First-principles data

formula  space group  system  method  mean transverse strain [%]
ordered Ga₀.₅Al₀.₅Sb  P3m1  ε_[11-20] = +0.75%, uniaxial  DFT-PBEsol  -0.176